Formula, Space group, Theory, Result, experiment
triclinic TaSnKS5, P1, hybrid DFT (HSE06), calculated min. direct gap 2.30 eV; calculated Eg (with SOC) 2.26 eV, -
orthorhombic MoKO2N, Pbcm, hybrid DFT (HSE06), calculated min. direct gap 3.12 eV, -
cubic BiAuBa2, Fm-3m, hybrid DFT (HSE06), calculated min. direct gap 1.16 eV, -
cubic lithium zinc antimonide, -, hybrid DFT (HSE06), calculated min. direct gap 1.51 eV; calculated density 5.00 g/cm^3; ΔE vs. competing phases -52 meV per atom, "LiZnSb (GaGeLi type, P63mc): density 5.222 g/cm³"
orthorhombic Zn2Mg2TeSe3, Amm2, hybrid DFT (HSE06), calculated min. direct gap 2.17 eV, -
HgZn3Se4, Pmm2, hybrid DFT (HSE06), calculated min. direct gap 1.53 eV; calculated Eg (with SOC) 1.44 eV, -
orthorhombic Na6MgCH4I8, Pmm2, hybrid DFT (HSE06), calculated min. direct gap 3.82 eV, -
trigonal ThLi2I6, P-31m, r2SCAN+rVV10, calculated min. direct gap 3.23 eV, -